First-principles data

We ran r2SCAN on the (001) surface of B19 WIr (Pmma) (14.6 Å film) and found that its E_vac − EF is 5.1 eV.